- amorphous Mg65Si35 oxide: r2SCAN (remark: a learned potential made the glass) calculated E_g (with band tails) 4.18 eV
- amorphous Si45La36Al19 oxide: HSE06 (remark: a learned potential made the glass) calculated E_g (with band tails) 5.68 eV
- amorphous La–Al–Si–O (17.5 at.% La, 15.7 at.% Al, 5.6 at.% Si and 61.1 at.% O): HSE06 (remark: a learned potential made the glass) calculated E_g (with band tails) 5.28 eV
- amorphous Ta–Si–La–O (14.1 at.% Ta, 11.5 at.% Si, 6.4 at.% La and 67.9 at.% O): HSE06 (remark: a learned potential made the glass) calculated E_g (with band tails) 5.07 eV
- amorphous Si–Al–O (24.9 at.% Si, 10.2 at.% Al and 65 at.% O): r2SCAN (remark: a learned potential made the glass) calculated E_g (with band tails) 4.83 eV
- amorphous Al35Si27La20Ta18 oxide: HSE06 (remark: a learned potential made the glass) calculated E_g (with band tails) 5.25 eV
- amorphous Al–Si–O (20.6 at.% Al, 16.2 at.% Si and 63.2 at.% O): HSE06 (remark: a learned potential made the glass) calculated E_g (with band tails) 5.69 eV
- amorphous Al–Mg–O (24.2 at.% Al, 19.8 at.% Mg and 56 at.% O): HSE06 (remark: a learned potential made the glass) calculated E_g (with band tails) 4.84 eV